r²SCAN+rVV10 predicts that F-substituted, OH-terminated amorphous Al2O3 (rearranged, 3.6 OH nm⁻² replaced) (1.11 nm² cell) (remark: a rebuilt layer, which a real surface needn't reach; one patch of a glass that a learned potential made) has an avg. Bader partial charge, added F on 1 Al of -0.88 e and a mean F-Al bond length for added F bonded to 1 Al of 1.687 angstrom.
r²SCAN+rVV10 predicts that bixbyite In2O3(111) with 3.4 bridging OH nm⁻², after Cl substitution of 3.4 OH nm⁻² (1.78 nm² cell) has an avg. Bader partial charge, added Cl on 2 In of -0.66 e and a mean Cl-In bond length for added Cl bonded to 2 In of 2.647 angstrom.
r²SCAN+rVV10 predicts that a rearranged form of fluorinated monoclinic ZrO2(-111), with F, after adsorbing 0.8 HF per nm² (1.33 nm² cell) (remark: a rebuilt layer, which a real surface needn't reach) has an avg. Bader partial charge, added H on 1 O of 0.65 e and a mean H-O bond length for added H bonded to 1 O of 0.976 angstrom.
r²SCAN+rVV10 gives initially bare Cu(110), after adsorbing 16.7 N per nm² (0.72 nm² cell) (remark: a rebuilt layer, which a real surface needn't reach; the slab may be too thin) a Bader charge averaged over added nitrogen atoms that each bind 5 Cu and sit over 0.6 Å below one or more of those of -1.32 e and an average N-Cu bond length for added N bonded to 5 Cu (at least one of them more than 0.6 Å above the N) of 1.842 angstrom.
r²SCAN+rVV10 gives HF/β-Ga2O3(010) (reconstructed, initially bare, HF coverage 10.2 nm⁻²) (1.37 nm² cell) (remark: a rebuilt layer, which a real surface needn't reach) an avg. Bader partial charge, added H on 1 O of 0.65 e and a mean H-O bond length for added H bonded to 1 O of 0.982 angstrom.
r²SCAN+rVV10 gives a rearranged form of amorphous InGaZnO4 with OH, after replacing 1.7 OH per nm² by Br (1.16 nm² cell) (remark: one patch of a glass that a learned potential made) an avg. Bader partial charge, added Br on 1 In of -0.60 e and a mean Br-In bond length for added Br bonded to 1 In of 2.562 angstrom.
r²SCAN+rVV10 predicts that HF-adsorbed Si(100) (θ = 3.4 HF/nm², clean starting surface: p(2×2), buckled dimers) (1.18 nm² cell) has an avg. Bader partial charge, added H on 1 Si of -0.65 e and a mean H-Si bond length for added H bonded to 1 Si of 1.490 angstrom.
r²SCAN+rVV10 gives a rearranged fluorinated (10-10)-oriented wurtzite ZnO surface with F, after adsorption of 3.0 × 10¹⁴ HF molecules/cm² (1.34 nm² cell) (remark: a rebuilt layer, which a real surface needn't reach) an avg. Bader partial charge, added H on 1 O of 0.61 e and a mean H-O bond length for added H bonded to 1 O of 0.971 angstrom.
r²SCAN+rVV10 predicts that m-HfO2(-111), initially bare, θ(HBr) = 0.8 nm⁻² (1.31 nm² cell) has an avg. Bader partial charge, added H on 1 O of 0.60 e and a mean H-O bond length for added H bonded to 1 O of 0.966 angstrom.
r²SCAN+rVV10 predicts that hydroxylated rutile SnO2(110), with 4.7 terminal OH and 4.7 bridging OH per nm², after adsorbing 4.7 HCl per nm² (1.29 nm² cell) (remark: sensitive to the slab's thickness) has an avg. Bader partial charge, added Cl on 1 Sn of -0.62 e and a mean Cl-Sn bond length for added Cl bonded to 1 Sn of 2.411 angstrom.
r²SCAN+rVV10 gives originally bare TiN(100) in which 2.8 N per nm² were replaced by 3 Cl apiece (0.71 nm² cell) (remark: a rebuilt layer, which a real surface needn't reach) an avg. Bader partial charge, added Cl on 2 Ti of -0.67 e and a mean Cl-Ti bond length for added Cl bonded to 2 Ti of 2.450 angstrom.
r²SCAN+rVV10 gives the Pt(111) surface carrying 3.7 adsorbed oxygen atoms per nm², with no termination before adsorption (0.80 nm² cell) (remark: r2SCAN+rVV10's magnetism here may be an artefact) a mean Bader charge on adsorbed O coordinated to 3 Pt at the fcc site of -0.73 e and an average d(O–Pt) (added O at fcc site, bound to 3 Pt) of 2.019 angstrom.